r2SCAN+rVV10 with HSE06 band edges predicts that I-43m Li3NbO4(110) on Pnma LaInO3(001) has a VBO (Li3NbO4 − LaInO3) of -0.90 eV and a CBO (Li3NbO4 − LaInO3) of 0.24 eV.
r2SCAN+rVV10 with dielectric-dependent hybrid r2SCAN band edges gives a cubic GaN(111)B/cubic BP(111)A junction, fit 4 (remark: not checked against measurements) a VBO (GaN − BP) of -2.24 eV and a CBO (GaN − BP) of -0.75 eV.
r2SCAN+rVV10 with HSE06 band edges predicts that a rhombohedral Al4C3(0001)/orthorhombic MgGeN2(010) junction has a VBO (Al4C3 − MgGeN2) of 1.58 eV and a CBO (Al4C3 − MgGeN2) of -0.44 eV.
r2SCAN+rVV10 with HSE06 band edges gives an orthorhombic PtF4(100)/rhombohedral In6WO12(0001) junction a VBO (PtF4 − In6WO12) of -1.32 eV and a CBO (PtF4 − In6WO12) of -1.74 eV.
r2SCAN+rVV10 with HSE06 band edges predicts that an orthorhombic Si2CN4(100)/SiO2(100) [P4_12_12] junction has a VBO (Si2CN4 − SiO2) of 2.17 eV and a CBO (Si2CN4 − SiO2) of 0.39 eV.
r2SCAN+rVV10 with HSE06 band edges predicts that a tetragonal InGaP2(112) [zincblende (110)]/cubic AlAs(110) junction (remark: not checked against measurements) has a VBO (InGaP2 − AlAs) of 0.20 eV and a CBO (InGaP2 − AlAs) of 0.01 eV.
r2SCAN+rVV10 with dielectric-dependent hybrid r2SCAN band edges gives a tetragonal InGaSb2(100) [zincblende (110)]/cubic InAs(110) junction (remark: not checked against measurements) a VBO (InGaSb2 − InAs) of 0.70 eV and a CBO (InGaSb2 − InAs) of 0.46 eV.
r2SCAN+rVV10 with HSE06 band edges predicts that a trigonal AgScSe2(0001)/cubic BAs(111)B junction has a VBO (AgScSe2 − BAs) of -0.38 eV and a CBO (AgScSe2 − BAs) of -0.78 eV.
r2SCAN+rVV10 with dielectric-dependent hybrid r2SCAN band edges predicts that a tetragonal CuInS2(101)/tetragonal ZnSnP2(101) junction, fit 2 (remark: this method missed its lab check) has a VBO (CuInS2 − ZnSnP2) of -0.33 eV and a CBO (CuInS2 − ZnSnP2) of -0.96 eV.
r2SCAN+rVV10 with HSE06 band edges gives Pnma Tl2BeF4(011) on Pnma CuSbS2(001) a VBO (Tl2BeF4 − CuSbS2) of -1.53 eV and a CBO (Tl2BeF4 − CuSbS2) of 1.90 eV.
r2SCAN+rVV10 predicts that F-43m CdSe(100) on F-43m AlSb(100), fit 2 has a VBO (CdSe − AlSb) of -0.77 eV.
r2SCAN+rVV10 with HSE06 band edges gives a monoclinic ScAl3N4(010) [wurtzite (11-20)]/cubic GaAs(110) junction a VBO (ScAl3N4 − GaAs) of -2.18 eV and a CBO (ScAl3N4 − GaAs) of 1.55 eV.
r2SCAN+rVV10 with HSE06 band edges predicts that a hexagonal MnTe(10-12)/monoclinic AsS2(100) junction has a VBO (MnTe − AsS2) of 1.26 eV and a CBO (MnTe − AsS2) of 0.27 eV.
r2SCAN+rVV10 with HSE06 band edges predicts that a perovskite GdGaO3(100)/cubic ErNiSb(110) junction (remark: 4f levels left out) has a VBO (GdGaO3 − ErNiSb) of -3.97 eV and a CBO (GdGaO3 − ErNiSb) of 1.45 eV.
r2SCAN+rVV10 with HSE06 band edges gives a rhombohedral GeSb2Te4(0001)/orthorhombic NaAlF4(010) junction a VBO (GeSb2Te4 − NaAlF4) of 5.44 eV.
r2SCAN+rVV10 with HSE06 band edges predicts that an orthorhombic GeS(001)/rhombohedral AlF3(01-12) junction has a VBO (GeS − AlF3) of 7.61 eV and a CBO (GeS − AlF3) of -1.45 eV.
r2SCAN+rVV10 gives a tetragonal InGaAs2(112) [zincblende (110)]/chalcopyrite CuAlTe2(110) junction, fit 2 (remark: not checked against measurements) a VBO (InGaAs2 − CuAlTe2) of -0.22 eV and a CBO (InGaAs2 − CuAlTe2) of -1.54 eV.
r2SCAN+rVV10 with HSE06 band edges predicts that a trigonal Tm2O2S(0001)/rhombohedral RbLaS2(0001) junction (remark: 4f levels left out) has a VBO (Tm2O2S − RbLaS2) of -2.84 eV and a CBO (Tm2O2S − RbLaS2) of -2.14 eV.
r2SCAN+rVV10 with HSE06 band edges gives a trigonal SrMg2Sb2(10-11)/X1-La2SiO5(010) junction a VBO (SrMg2Sb2 − La2SiO5) of 3.65 eV and a CBO (SrMg2Sb2 − La2SiO5) of -1.30 eV.
r2SCAN+rVV10 with dielectric-dependent hybrid r2SCAN band edges gives a cubic AlAs(110)/cubic SiGe(110) junction (remark: not checked against measurements) a VBO (AlAs − SiGe) of -1.08 eV and a CBO (AlAs − SiGe) of 0.15 eV.
r2SCAN+rVV10 with HSE06 band edges gives a paraelectric BaAl2O4(0001)/hexagonal WSe2(0001) junction a VBO (BaAl2O4 − WSe2) of -1.45 eV and a CBO (BaAl2O4 − WSe2) of 2.77 eV.
r2SCAN+rVV10 with HSE06 band edges gives a trigonal SrMg2As2(0001)/cubic BaS(100) junction a VBO (SrMg2As2 − BaS) of 1.68 eV and a CBO (SrMg2As2 − BaS) of 0.48 eV.
r2SCAN+rVV10 with HSE06 band edges gives a rhombohedral GaF3(10-14)/orthorhombic Sr2Nb2O7(010) junction a VBO (GaF3 − Sr2Nb2O7) of -2.46 eV and a CBO (GaF3 − Sr2Nb2O7) of 1.25 eV.
r2SCAN+rVV10 with HSE06 band edges predicts that a tetragonal BaTiO3(110)/perovskite YScO3(001) junction has a VBO (BaTiO3 − YScO3) of -0.42 eV and a CBO (BaTiO3 − YScO3) of -3.44 eV.